Simulation summary

Within rev-vdW-DF2//r²SCAN+rVV10, the reaction LaCl3(PMe3)* + PMe3(g) → LaCl3(PMe3)2* at a top La atom (originally bonded to 6 O) on clean (0001)-oriented surface of La$_{2}$O$_{3}$ in the hexagonal phase (surface unit cell of 1.20 nm²) (remark: not checked against measurements; a state may be metastable; the last uptake includes an O atom's return to its site) is found to have a reaction energy of the ligand's uptake of -0.45 eV.
Within r²SCAN + T-matrix and Boltzmann transport, V on Al's site in zinc-blende AlAs in F-43m (neutral, 2 unpaired electrons, 1e20 defects/cm³) (remark: this method missed its lab check; leaves out scattering by the defect's spin or reorientation) is found to have a mean phonon-defect scattering rate from the mass change alone (0.5 THz) of 0.0016 ns⁻¹, a mean phonon-defect scattering rate from the mass change alone (1 THz) of 0.030 ns⁻¹, a mean phonon-defect scattering rate from the mass change alone (1.5 THz) of 0.20 ns⁻¹, a mean phonon-defect scattering rate from the mass change alone (2 THz) of 1.1 ns⁻¹, a mean phonon-defect scattering rate from the mass change alone (3 THz) of 8.9 ns⁻¹ and a mean phonon-defect scattering rate from the mass change alone (4 THz) of 5.7 ns⁻¹.